DFT results

With PBEsol, we obtain for Cd3MgS2Te2 (Fmm2, #42) (remark: doubtful) a static k value of 10.